Calculations on the etch step *AlF + HF(g) → *AlF-F + H (on 1 O), where F is shared with Al and Al (HF splitting its H-F bond) on fluorinated (1-102) surface of α-Al2O3, with terminal and bridging F at 8.2 and 8.2 nm⁻² respectively (at a site with one Al that starts bonded to O at 1.83, O at 1.85, O at 1.88, O at 1.94, O at 2.00 and F at 1.93 Å, 1.22 nm² cell) with r2SCAN+rVV10 (remark: the surface is metastable, as it has a lower form) yield a position of the slab's highest filled level prior to reaction, with the vacuum level set to zero of -11.29 eV and an energy of the lowest unoccupied state of the initial slab, referenced to vacuum of -5.05 eV.
With r2SCAN + one-dimensional multiphonon theory with HSE06 coupling, we obtain for the complex formed by a Ca-on-Ga substitution and a Ga monovacancy in GaN (M_tot = 2 μ_B at q = +2, M_tot = 1 μ_B at q = +1) (remark: the same atoms are lower as another defect; one charge would lose its carrier to a band; such values missed their lab check badly, and real capture can be far faster) a direct multiphonon hole capture cross-section at room temperature, charge state +1 of 8e-21 cm².
With r²SCAN, we obtain for the complex formed by a Lu-on-Hf substitution and a S-on-O substitution in baddeleyite-type HfO2 (minimum-energy configuration at every charge state) (remark: not checked against measurements) a lowest eigenvalue of the elastic dipole tensor in charge state +3, with the Fermi level at the VBM (positive for lattice expansion) of 6.7 eV, a P_2 (principal elastic dipole components ordered P_1 ≤ P_2 ≤ P_3, positive = expansive), q = +3, E_F = E_VBM of 20.0 eV and a highest principal component of the elastic dipole tensor, P_max (charge state +3, Fermi level at the valence band maximum, positive for expansion of the host) of 22.4 eV.
Calculations on a Bi-on-Ga substitution in beta-Ga2O3 (charge +1, spin 1/2, on the Ga site with 6 O at a mean 2.00 Å, about Cs symmetry, nucleus: Ga with 6 O at 1.93 to 2.09 Å, 5.52 Å from the atom with the most spin, mean of 2 alike) with r2SCAN on HSE06 geometries (remark: the isotropic part lacks core polarization; in a test radical the isotropic part was over 25% off the all-electron value) yield a Fermi contact term for ⁶⁹Ga of 19.5 MHz and a ⁶⁹Ga anisotropic hyperfine parameter b (A∥ = a + 2b) of 0.16 MHz.